{"formula": "trigonal InSiTe₃", "sg": "#162", "case": "Er at the In position, substitution level 1/6", "xc": "rVV10", "calculated E_LUMO − E_HOMO [eV]": 0.000}